{"compound": "clean In0.5Ga0.5As(110)", "system": "etch step *InF2 + HF(g) → *InF2-F + H (on 1 As) (HF splitting its H-F bond; once the site has reacted with 2 HF), 1.46 nm² slab cell", "method": "rev-vdW-DF2//r2SCAN+rVV10", "remark": "not checked against measurements; the alloy is an ordered stand-in", "reaction energy (from the separated reactants to the product) [eV]": -0.60}